formula; symmetry; system; functional; remark; result
Y6Co13Cu5; R-3m; -; DFT (r2SCAN); -; atomic volume 14.8 A^3/atom
Co4VO6(PO4); C2; -; r²SCAN+U; -; B_0 130 GPa
Cs3Hg2SnBi; P21/m; (10-2) surface; DFT (r2SCAN); -; surface energy σ 0.14 J/m^2
lanthanum yttrium tin selenide LaYSnSe5; #55; no spin; r²SCAN+rVV10; -; theoretical bandgap energy 0.00 eV
Cu2ZnAs2S3; Amm2; -; DFT (r2SCAN); -; "mass density 4.69 g cm⁻³; energy above the convex hull of competing phases 96 meV per atom; E_coh 3.31 eV per atom; electronic DOS g(E_F) 0.23 per eV per atom"
MnFeRu4SnSb; #123; -; DFT (r2SCAN); -; "shear modulus G 107 GPa; Young's modulus 276 GPa"
Th3IrH4O4; #123; -; r²SCAN+rVV10; -; formation enthalpy -2.36 eV per atom
Be23Si5N22 (100) surface; #6; -; DFT (r2SCAN); may be polar; surface energy σ 2.68 J/m^2
WC-type VN; P-6m2; -; r²SCAN, harmonic; -; "lowest zone-centre optical mode frequency calculated with r2SCAN (negative if imaginary) 557 1/cm; highest zone-centre mode frequency from r²SCAN, neglecting LO–TO splitting 605 1/cm; r2SCAN minimum phonon frequency ω_min over cell-doubling modes (< 0 if imaginary) 297 1/cm; phonon ω_min (r2SCAN, negative if imaginary, else 0) 0 1/cm; r²SCAN maximum phonon frequency ω_max 687 1/cm; mode-averaged phonon frequency ω_avg from the r2SCAN meta-GGA 478 1/cm"
silver copper oxide Ag2Cu3O6; #2; double counting: following, bands: r2scan, kelvin: 600; r²SCAN+DMFT at 600 K; -; share of the density of states projected onto magnetic ions at the poorer gap edge in dynamical mean-field theory (0 if there is no gap or a wide band sets it) 0.00 %
Mg-Ti compound Mg2Ti3; #139; -; DFT (r2SCAN); the magnetic order is undecided; "largest local moment 1.09 Bohr magnetons; saturation magnetization 0.00 T; magnitude of the spin polarization at the Fermi level 0.00 %; min(E_non-FM) − E_FM -2 meV per magnetic atom"
Hf4VC3S2 (10-14) surface; #164; -; DFT (PBEsol); -; electron work function 3.79 eV
Co-Fe-Al compound Co2FeAl; #123; -; DFT (r2SCAN); -; "shear modulus G 120 GPa; Young's modulus 300 GPa"
Ca4TiSi4O14·5H2O; #1; -; hybrid DFT (HSE06); -; theoretical bandgap energy 4.05 eV
LuRu2; P63/mmc; -; DFT (r2SCAN); the magnetic order is undecided; "largest local moment 0.12 Bohr magnetons; saturation magnetization 0.05 T; magnitude of the spin polarization at the Fermi level 11 %; min(E_non-FM) − E_FM 1 meV per magnetic atom"
potassium aluminum silicide KAlSi; #129; -; DFT (r2SCAN); -; "shear modulus G 19.6 GPa; Young's modulus 47 GPa"